r2SCAN on HSE06 geometries run on Ge, Au on a lattice site (AuGe), at the measured lattice, charge -2, spin 1/2, about Cs symmetry, nucleus: Ge with 4 Ge at 2.45 to 2.46 Å, 6.03 Å from the atom with the most spin, mean of 2 alike (remark: sensitive to the k-mesh; the isotropic part lacks core polarization) finished: a_iso(⁷³Ge) = -17.0 MHz, ⁷³Ge dipolar hyperfine constant T (A∥ = a_iso + 2T) = -1.94 MHz
PBEsol on HSE06 geometries run on α-quartz GeO2 in #152, S substitutional on O (SO), charge +1, spin 1/2, about C1 symmetry, nucleus: Ge with 3 O at 1.72 Å and 1 S at 2.26 Å, 2.26 Å from the atom with the most spin, mean of 2 alike (remark: a lower, rearranged state exists; the isotropic part lacks core polarization) finished: a_iso(⁷³Ge) = 8.60 MHz, ⁷³Ge dipolar hyperfine constant T (A∥ = a_iso + 2T) = 0.41 MHz